Simulation summary

Task: estimate the HISS result for N on O's site in amorphous InGaZnO4 of low density (4.75 g/cm³) (at an O site originally bonded to Ga at 1.82 Å, In at 2.15 Å, In at 2.16 Å) (remark: a learned potential made the glass; not checked against measurements, and a related check on crystals missed; one site in one model).
Answer: transition level below conduction band (+1/-1) 1.67 eV and transition level above valence band (+1/-1) 1.88 eV

Q: What does HISS give for substitutional N at the O site in a-InGaZnO with In:Ga:Zn = 3:1:1 (O site, original bond lengths Ga–O 1.86 Å, Zn–O 2.06 Å, In–O 2.34 and 2.48 Å) (remark: a learned potential made the glass; not checked against measurements, and a related check on crystals missed; a single hole may be bound too weakly; one site in one model)?
A: The transition level below conduction band (+1/0) is 0.52 eV, the transition level below conduction band (0/-1) is 0.88 eV, the transition level above valence band (+1/0) is 2.71 eV and the transition level above valence band (0/-1) is 2.35 eV.